Ru replacing Ni at a (011) twin boundary in NiSi (MnP-type), solute coverage 3.01 atoms/nm² / DFT-r2SCAN / minimum Ru–Si separation 2.27 Å / minimum Ru–Ni separation 2.65 Å / Bader charge on the ruthenium solute -1.08 e / grain boundary expansion relative to the clean boundary, measured along the boundary normal 0.03 Å